When the (100) surface of HgGeSe2 (space group Pmn21) (7.8 Å film) is calculated with DFT-PBE, the CBM depth below vacuum is 4.9 eV.